Q: What does r2SCAN+rVV10 give for the reaction AsH3(g) → AsH2* + H* (dissociative adsorption) at two neighbouring top atoms (bare Si and bare Si) on otherwise H-covered Si(111) (1.15 nm² cell) (remark: this method missed its lab check on barriers; a barrierless path may exist)?
A: The Ea (relative to the adsorbed state) is 0.01 eV, the TS energy vs. separated reactants is -0.72 eV and the reverse barrier is 2.03 eV.

Task: estimate the HSE06-D3(BJ)//r2SCAN+rVV10 result for the etch step (*O)SiF3 + HF(g) + H2O(g) → *OH + H2O(g) + SiF4(g) (HF breaking the last Si-O back bond, with H2O as the proton's relay; once the site has reacted with 2 HF) on amorphous SiO2 with 1.4 free OH per nm² (at the Si that starts bonded to F at 1.56, F at 1.57, F at 1.58 and O at 1.59 Å, whose 1.59 Å bond breaks, 1.45 nm² cell) (remark: r2SCAN+rVV10 missed its lab check on barriers; a higher saddle may lie on the way; a lower adsorbed state, with the proton already passed, may exist; one patch of a glass that a learned potential made; one site of one small amorphous model; the saddle covers only a later part of the step; the surface is metastable, as it has a lower form).
Answer: forward barrier from the adsorbed state 1.09 eV and max(E_later − E_earlier) over all pairs of states on the reaction pathway, desorption included 1.58 eV